Calculated properties

Task: estimate the r2SCAN+D3(BJ)+SOC result for an Au_In⁰ center in Ca3Au2AgIn3 [P31m] (27-atom host supercell).
Answer: DOS near EF (about ±0.4 eV) 0.454 states/eV per atom